DFT results

Within N12, Na2Ag2SeTe [P-6m2] is found to have an energy of formation of -0.44 eV/atom.
rubidium telluride (Rb2Te) [P4/nmm] was studied in hybrid DFT (HSE06), where its energy of formation equals -1.06 eV/atom.
Ga5N2P2As [Imm2] was studied in DFT (PBEsol), where its energy of formation equals -0.26 eV/atom.
MoPt5 intermetallic [Cmmm] was studied in DFT (PBEsol), where its energy of formation equals -0.22 eV/atom.
Within hybrid DFT (HSE06), HgZn4Se2Te3 [R3m] is found to have an energy of formation of -0.60 eV/atom.
Li2Sc2STe3 [C2] was studied in MACE-MPA-0 (machine-learned potential), where its energy of formation equals -1.17 eV/atom.
PdSnSe2 (palladium tin selenide) [R-3m] was studied in BLYP, where its energy of formation equals -0.23 eV/atom.
Within PET-OMAD-S (machine-learned potential), SrTl intermetallic [Pm-3m] is found to have an energy of formation of -0.47 eV/atom.
Within DFT (PBEsol), ScPt3Al2 intermetallic [P4/mmm] is found to have an energy of formation of -1.07 eV/atom.
KTl2TaSe4 (potassium thallium tantalum selenide) [I-42m] was studied in DFT (LDA), where its energy of formation equals -0.76 eV/atom.
Within DFT (LDA), BiAlF6 [R-3] is found to have an energy of formation of -3.15 eV/atom.
Within DFT (r2SCAN), TaZr3C2N2 [Cmmm] is found to have an energy of formation of -1.43 eV/atom.
Within rMS-RPBEl, Lu6AlGaN2 (lutetium aluminum gallium nitride) [Fm-3m] (remark: doubtful: the cell isn't fully relaxed) is found to have an energy of formation of -0.89 eV/atom.
Hf4InC2Se [P-6m2] was studied in hybrid DFT (HSE06) (remark: doubtful: it includes the strain energy of another functional's geometry), where its energy of formation equals -1.07 eV/atom.
Ni9In2Sb (nickel indium antimonide) [P-3m1] was studied in AM05 (remark: doubtful: it includes the strain energy of another functional's geometry), where its energy of formation equals -0.14 eV/atom.
Within DFT (r2SCAN), MgCdHg2Te4 (magnesium cadmium mercury telluride) [Pm] is found to have an energy of formation of -0.49 eV/atom.